Simulation summary

At the r²SCAN level, an O atom (bonded to 2 In and 2 Zn; 2.69 Å from the defect) at an O vacancy holding one H (charge -1; as H on metal; the missing O was bonded to 3 In; nearest metals In at 1.6 Å, In at 1.9 Å, In at 2.1 Å, Zn at 3.0 Å and Zn at 3.3 Å) in amorphous InGaZnO4 of low density (4.75 g/cm³) (remark: such values missed their lab check; a learned potential made the glass; it may ionize in a larger cell; metals trap two of the electrons, and in HSE06 such forms are almost never as stable as charge +1) shows a C_Q(¹⁷O) of -2.05 MHz and an asymmetry parameter η of the electric field gradient tensor of 0.69.